With r2SCAN+rVV10, we obtain for anatase TiO2 (101) (bulk I41/amd, free-standing slab, 6 cation layers) (2 × 1 lateral supercell, no passivation, Sr_Ti ×1 and V_O ×1 per 39 Å² cell, dopants in the mid-slab layers) (remark: not checked against measurements) a mean effective coordination number of Sr of 7.6, a mean bond length of Sr of 2.640 Å, a mean Bader charge of Sr of 1.66 e, a shortest distance from Sr to O vacancy of 0.62 Å and a mean change in the bond vectors far from the dopants of 0.03 Å. With r2SCAN+rVV10, we obtain for an unsupported 6-cation-layer Hf0.5Zr0.5O2 (001) slab cleaved from the monoclinic P21/c phase (Hf and Zr in alternate planes, 2×1 cell, bare, doped with 1 Sr for Hf and 1 O vacancy per 53 Å² cell, dopants in the second cation layer at the face with the lower vacuum level before doping) (remark: not checked against measurements; includes a lasting rearrangement of the host) a mean effective coordination number of Sr of 6.9, a mean bond length of Sr of 2.540 Å, a mean Bader charge of Sr of 1.62 e, a shortest distance from Sr to O vacancy of 4.02 Å and a mean change in the bond vectors far from the dopants of 0.03 Å.